Calculations on perovskite-phase KNbO3 ((001)-oriented film under -2% biaxial strain, space group P4mm) with r2SCAN+rVV10 (remark: not checked against measurements) yield an avg. bond distance for K of 2.811 Å, a shortest K–ligand distance of 2.756 Å, an effective number of neighbours coordinating potassium of 11.7, a maximum potassium offset with respect to its site in the ideal structure of 0.13 Å, an avg. bond distance for Nb of 1.954 Å and a shortest Nb–ligand distance of 1.845 Å.